4H-silicon carbide in P63mc, substitutional ruthenium impurity at the silicon site (RuSi), 4H polytype, charge +1, spin 1/2, on the hexagonal site of Si, about C1 symmetry, nucleus: Ru with 4 C at 1.95 to 1.97 Å, part of the defect and with the most spin; r2SCAN on HSE06 geometries (remark: transition-metal guests' couplings missed their lab check; sensitive to the k-mesh; rough, as it's sensitive to the k-mesh; the orbital term is left out, and may be large); isotropic HFCC of ¹⁰¹Ru: 42.5 MHz; ¹⁰¹Ru uniaxial hyperfine parameter (A∥ − A_iso)/2: 23.0 MHz
tetragonal SrTiO3 in I4/mcm, Ru on Ti's site, charge +1, spin 3/2, about C1 symmetry, nucleus: Ru with 6 O at 1.90 to 1.96 Å, part of the defect and with the most spin; HSE (remark: transition-metal guests' couplings missed their lab check; some of the distortion may be the host's own; the orbital term is left out, and may be large); isotropic HFCC of ¹⁰¹Ru: 69.0 MHz; ¹⁰¹Ru uniaxial hyperfine parameter (A∥ − A_iso)/2: 0.09 MHz